| formula | space group | case | functional | remark | result |
|---|---|---|---|---|---|
| Fe2 Se4 Zn1 | Fd-3m | - | WC | not the ground state | density of states N(E) averaged over approximately E<sub>F</sub> ± 0.4 eV 0.931 states/eV per atom; electron spin polarization in an energy window around E<sub>F</sub> -70.76 %; maximum site-projected spin moment 1.020 μ_B |
| W2GeSi3 | Cmmm | -2% uniaxial strain along [100] | PBE | - | density of states N(E) averaged over approximately E<sub>F</sub> ± 0.4 eV 0.175 states/eV per atom |
| Mo2 O8 Ta1 Ti1 | Pmm2 | - | LDA+U | - | density of states N(E) averaged over approximately E<sub>F</sub> ± 0.4 eV 0.295 states/eV per atom |
| Cs4 F1 P1 | Pmn2<sub>1</sub> | +4.5% biaxial strain parallel to (001), zero out-of-plane strain | LDA | - | density of states N(E) averaged over approximately E<sub>F</sub> ± 0.4 eV 0.369 states/eV per atom |
| Mo1 Nb1 Te8 W2 | P-6m2 | - | r²SCAN+rVV10 | - | density of states N(E) averaged over approximately E<sub>F</sub> ± 0.4 eV 0.256 states/eV per atom |
| Ba1 O2 S1 V1 | Pmm2 | ferromagnetic (100) sheets with alternating magnetization | PBEsol | - | density of states N(E) averaged over approximately E<sub>F</sub> ± 0.4 eV 0.453 states/eV per atom; maximum site-projected spin moment 0.587 μ_B; energy relative to the ferromagnetically initialized configuration 35.81 meV per V atom |
| SnSi2 | Cm | on the lattice of GeSi2 | LDA | - | density of states N(E) averaged over approximately E<sub>F</sub> ± 0.4 eV 0.061 states/eV per atom |
| Hf1 N3 Nb2 | P2/m | under 10 GPa | r2SCAN | - | density of states N(E) averaged over approximately E<sub>F</sub> ± 0.4 eV 0.377 states/eV per atom |
| Si11 Sn1 | P3m1 | keeping the GeSi<sub>11</sub> lattice | PBEsol | - | density of states N(E) averaged over approximately E<sub>F</sub> ± 0.4 eV 0.084 states/eV per atom |
| W2MoReS8 | Pm | - | rev-vdW-DF2 | - | density of states N(E) averaged over approximately E<sub>F</sub> ± 0.4 eV 0.312 states/eV per atom |
| Co2 Pd3 Si10 | I4/mmm | +1.6% biaxial strain parallel to (001), zero out-of-plane strain | PBEsol | - | density of states N(E) averaged over approximately E<sub>F</sub> ± 0.4 eV 0.274 states/eV per atom; strain energy per atom 7.075 meV atom⁻¹; ⟨σ<sub>∥</sub>⟩ (tension positive) 4.737 GPa |
| As3 Ga3 N4 Sb2 | P3m1 | under 1 GPa | r2SCAN | - | density of states N(E) averaged over approximately E<sub>F</sub> ± 0.4 eV 0.315 states/eV per atom |
| Ga5 Mo2 | P4/mbm | [100]–[001] shear strain: +5.4% | WC | - | density of states N(E) averaged over approximately E<sub>F</sub> ± 0.4 eV 0.490 states/eV per atom |
| B2 Fe1 Ir2 Mo1 | Pmn2<sub>1</sub> | - | PW91 | - | density of states N(E) averaged over approximately E<sub>F</sub> ± 0.4 eV 0.550 states/eV per atom; electron spin polarization in an energy window around E<sub>F</sub> -5.40 %; maximum site-projected spin moment 2.417 μ_B |
| Hf1 Se8 Ta2 Zr1 | P2/m | - | LDA | - | density of states N(E) averaged over approximately E<sub>F</sub> ± 0.4 eV 0.414 states/eV per atom |
| TiV2NbO8 | Cmm2 | -3% uniaxial strain along [001], other dimensions held | AM05 | - | density of states N(E) averaged over approximately E<sub>F</sub> ± 0.4 eV 0.411 states/eV per atom; electron spin polarization in an energy window around E<sub>F</sub> 67.39 %; maximum site-projected spin moment 1.266 μ_B |
| Ge1 Ir3 La1 Si1 | P6/mmm | biaxial ε<sub>∥</sub> = -3%, (0001) plane | PBEsol | doubtful | density of states N(E) averaged over approximately E<sub>F</sub> ± 0.4 eV 0.322 states/eV per atom |
| Mo1 Nb2 S8 W1 | Pmm2 | biaxial ε<sub>∥</sub> = +2%, (010) plane | GFN1-xTB (tight binding) | doubtful: it relaxed to a cell whose proportions differ from the given one's by over 8% | density of states N(E) averaged over approximately E<sub>F</sub> ± 0.4 eV 0.515 states/eV per atom; strain energy per atom 7.727 meV atom⁻¹; ⟨σ<sub>∥</sub>⟩ (tension positive) 3.457 GPa |
| Al1 Mg14 Zn1 | Amm2 | - | WC | - | density of states N(E) averaged over approximately E<sub>F</sub> ± 0.4 eV 0.375 states/eV per atom |
| hollandite KRu<sub>4</sub>O<sub>8</sub> | - | - | PBE | - | density of states N(E) averaged over approximately E<sub>F</sub> ± 0.4 eV 0.694 states/eV per atom |
| Ir11Ni | P-6m2 | at 4 GPa | optB88-vdW | - | density of states N(E) averaged over approximately E<sub>F</sub> ± 0.4 eV 1.282 states/eV per atom |
| C5 Ge2 Pb3 Si4 | Cm | keeping the Sn<sub>3</sub>Si<sub>4</sub>C<sub>5</sub>Ge<sub>2</sub> lattice | SCAN | - | density of states N(E) averaged over approximately E<sub>F</sub> ± 0.4 eV 0.228 states/eV per atom |
| FeNbO4 | Cmmm | spins ferromagnetic | PW91 | - | density of states N(E) averaged over approximately E<sub>F</sub> ± 0.4 eV 0.296 states/eV per atom; electron spin polarization in an energy window around E<sub>F</sub> -17.93 %; maximum site-projected spin moment 3.818 μ_B |
| W3PtS2Se6 | P3m1 | - | GFN1-xTB (tight binding) | - | density of states N(E) averaged over approximately E<sub>F</sub> ± 0.4 eV 0.285 states/eV per atom |
| SnSi3C2Ge2 | P3m1 | - | PBEsol | - | density of states N(E) averaged over approximately E<sub>F</sub> ± 0.4 eV 0.132 states/eV per atom |
| Ca3LaGe8 | P-4m2 | - | PBE | - | density of states N(E) averaged over approximately E<sub>F</sub> ± 0.4 eV 0.338 states/eV per atom |
| Mo1 N2 Ti1 | Cc | - | PBE | - | density of states N(E) averaged over approximately E<sub>F</sub> ± 0.4 eV 0.412 states/eV per atom |
| B2 Ta1 | P6<sub>3</sub>/mmc | - | LDA | - | density of states N(E) averaged over approximately E<sub>F</sub> ± 0.4 eV 0.099 states/eV per atom |
| Cd1 Cr1 S1 Se1 | R3m | - | AM05 | - | density of states N(E) averaged over approximately E<sub>F</sub> ± 0.4 eV 0.325 states/eV per atom; maximum site-projected spin moment 3.251 μ_B |
| Mo3 S5 Se3 Ta1 | Pm | uniaxial [001] strain of +1.5% | optB88-vdW | - | density of states N(E) averaged over approximately E<sub>F</sub> ± 0.4 eV 0.229 states/eV per atom; strain energy per atom 0.614 meV atom⁻¹; axial stress under uniaxial loading (tensile positive) 0.654 GPa |
| Ba2TaSnO6 | P4/mmm | - | PBEsol | - | density of states N(E) averaged over approximately E<sub>F</sub> ± 0.4 eV 0.151 states/eV per atom |
| As3 Ga2 In4 Sb3 | Amm2 | under 6 GPa | r²SCAN+D3(BJ) | - | density of states N(E) averaged over approximately E<sub>F</sub> ± 0.4 eV 0.275 states/eV per atom |